* HfVSe4 (P2/m): PBE+D3(BJ) formation energy from the elements -0.96 eV atom⁻¹
* ordered GeSe1.5S0.5 (No. 1): GGA-PBE formation energy from the elements -0.28 eV atom⁻¹
* MoV2WO10 (No. 81), two-dimensional crystal, 1 layer: vdW-DF-C09 (remark: doubtful: it includes the strain energy of another functional's geometry) formation energy from the elements -2.18 eV atom⁻¹
* o-silicon phosphide: MACE-MPA-0+D3(BJ) (machine-learned potential) formation energy from the elements -0.15 eV atom⁻¹ [lab value: formation enthalpy -61.9 kJ/mol (298 K)]
* Re3VHf2 (No. 194): GGA-PBE formation energy from the elements -0.42 eV atom⁻¹
* MoW2S5Se (No. 8): PBE+D3(BJ) formation energy from the elements -0.91 eV atom⁻¹
* GaIn2Sb3 (No. 119): GGA-PBE formation energy from the elements -0.12 eV atom⁻¹
* ZrHf3Y4O14 (No. 166): GGA-PBE formation energy from the elements -3.56 eV atom⁻¹
* Ca3GeO (No. 74): MACE-MPA-0 (machine-learned potential) formation energy from the elements -1.63 eV atom⁻¹
* SnSTe (No. 156), two-dimensional crystal, 1 layer: r2SCAN+D3(BJ) formation energy from the elements -0.18 eV atom⁻¹
* Al2CoCu (No. 123): MACE-MPA-0 (machine-learned potential) formation energy from the elements -0.42 eV atom⁻¹
* TiPI (No. 156), two-dimensional crystal, 1 layer: GGA-PBE (remark: doubtful: it includes the strain energy of another functional's geometry) formation energy from the elements -0.67 eV atom⁻¹
* GaAl3Te3Se (No. 71): LAK (remark: doubtful: it includes the strain energy of another functional's geometry) formation energy from the elements -0.11 eV atom⁻¹
* BN (P-6m2), sheet, 1 layer: rVV10 formation energy from the elements -1.27 eV atom⁻¹
* B20 AlPt: GGA-PBE formation energy from the elements -1.02 eV atom⁻¹ [lab value: formation enthalpy -47.95 kcal/mol, or -1.04 eV/atom (298 K)]
* SnNiAg2 (No. 129): GGA-PBEsol formation energy from the elements -0.06 eV atom⁻¹
* TaMoS4 (Cm): PET-MAD-S 1.6 (machine-learned potential) (remark: doubtful: it includes the strain energy of another functional's geometry) formation energy from the elements -1.11 eV atom⁻¹
* Ca3GeS (No. 62): PET-OMat-S (machine-learned potential) formation energy from the elements -1.15 eV atom⁻¹
* ordered Zn0.75Cd0.25Te (No. 221): r²SCAN formation energy from the elements -0.24 eV atom⁻¹
* PtPdSi2 (Pmc21): revPBE (remark: doubtful: it includes the strain energy of another functional's geometry) formation energy from the elements -0.54 eV atom⁻¹
* MoW3S4Te3Se (No. 6): LDA (remark: doubtful: it includes the strain energy of another functional's geometry) formation energy from the elements -0.64 eV atom⁻¹
* ZrHfSr2O6 (No. 87): MACE-MPA-0 (machine-learned potential) formation energy from the elements -3.47 eV atom⁻¹
* CdZn5S6 (No. 157): GGA-PBEsol (remark: doubtful: it includes the strain energy of another functional's geometry) formation energy from the elements -0.78 eV atom⁻¹
* In4GaP5 (Imm2): SCAN (remark: doubtful: it includes the strain energy of another functional's geometry) formation energy from the elements -0.36 eV atom⁻¹
* Mg4GeSiO8 (No. 46): LDA (remark: doubtful: it includes the strain energy of another functional's geometry) formation energy from the elements -2.76 eV atom⁻¹
* In4Sb3P (P-43m): GGA-PBE formation energy from the elements -0.13 eV atom⁻¹
* MgZnO2 (Pmc21): PBE+D3(BJ) formation energy from the elements -2.12 eV atom⁻¹
* ReMoS4 (No. 51): PET-OMAD-S (machine-learned potential) (remark: doubtful: it includes the strain energy of another functional's geometry) formation energy from the elements -0.69 eV atom⁻¹
* Ti2GeSi3 (C2): GGA-PBEsol formation energy from the elements -0.61 eV atom⁻¹
* MoTaSe4 (No. 8), two-dimensional crystal, 1 layer: LDA (remark: doubtful: it includes the strain energy of another functional's geometry) formation energy from the elements -0.71 eV atom⁻¹
* Y2MgGe2 (No. 127): PW91 (remark: doubtful: it includes the strain energy of another functional's geometry) formation energy from the elements -0.80 eV atom⁻¹
* hafnon (hafnium silicate): LDA (remark: doubtful: it includes the strain energy of another functional's geometry) formation energy from the elements -3.58 eV atom⁻¹ [lab value: formation enthalpy -2050.6 kJ/mol (hafnon (zircon structure), 298 K, drop solution calorimetry)]